Simulation summary

Formula, Space group, System, Method, Remark, Surface energy [J/m2]
K5BaTaP4, Cc, (100) facet, DFT-r2SCAN, may be polar, 0.4
Sr3AsP2, P-62m, (11-21) surface, DFT-r2SCAN, may be polar, 0.8
carbon dioxide (CO2), Pa-3, (201) facet, r2SCAN+rVV10, -, 0.1
La5RuSn2, Pbam, (210) surface, r2SCAN+rVV10, perhaps lowered by a distortion, 1.1
Lu7Bi8RhO32, C2, (10-1) surface, DFT-r2SCAN, -, 1.1
SrHfO3, Pnma, (101) surface, DFT-r2SCAN, -, 1.3
BiNiO(AsO4), P-1, (001) surface, r2SCAN+U, -, 0.7
Ba8Sr7Bi8In8RhO48, P1, (001) facet, DFT-r2SCAN, -, 1.1